* MgPbBr4 [P2/m], Sb substituting for Pb, 1 in 4: DD-r2SCANH calculated HOMO-LUMO energy gap ΔEHL 2.379 eV, net spin magnetization integrated over the cell 1 Bohr magnetons, largest local magnetic moment (spin contribution) 0.416 Bohr magnetons
* SrRuAlO₆ [P312, No. 149], neutral V_O center, 27-atom supercell: r2SCAN+D3(BJ) calculated HOMO-LUMO energy gap ΔEHL 0.044 eV
* In₂Al₂AsSb₃ [Pm, No. 6], Sn_In center (next to 4 Sb), 1 in every 8 substituted: PBEsol calculated HOMO-LUMO energy gap ΔEHL 0.000 eV
* RbCrSnSe4 [Pm], Bi substituting for Sn, 1 in 4: LDA calculated HOMO-LUMO energy gap ΔEHL 0.160 eV
* TiPtSi [Pnma, No. 62]: rMS-RPBEl calculated HOMO-LUMO energy gap ΔEHL 0.000 eV
* L12 Pd₃Sn, Ta_Pd center, 1 in every 24 substituted: HSE06 calculated HOMO-LUMO energy gap ΔEHL 0.000 eV
* Si2GeSn [Pmm2], under +1.5% of biaxial strain in the (001) plane ({001} on the underlying tetragonal axes): LDA calculated HOMO-LUMO energy gap ΔEHL 0.000 eV
* In4Ga2PAs5 [Pmm2], Sb substituting for As (site 3 of 5), 1 in 10: LDA calculated HOMO-LUMO energy gap ΔEHL 0.000 eV